* In2Sb2SeTe5 in Cm, Bi(Te) center (site 4 of 5), 10% Bi-doped: PBE+D3 density of states within about 0.4 eV of the Fermi level 0.360 states/eV per atom